Computed values

hydroxylated α-cristobalite SiO₂(101) (single silanols, 4.9 OH/nm²), band of the O-H stretch of hydrogen-bonded OH bonded to Si (the lower in wavenumber of 2 such; one mode per cell) at the reacting site after the step Si-O-H* + HfCl4 → Si-O-HfCl3* + HCl (earlier: SiCl4 binds at O-H and loses Cl as HCl, then H2O replaces the grafted group's Cl with OH, releasing HCl (three times)), 1.6 nm² cell by rev-vdW-DF2 (remark: such values missed their lab check in r2SCAN+rVV10; the product may have lower forms) -> vibrational frequency in the harmonic approximation 3220 cm^-1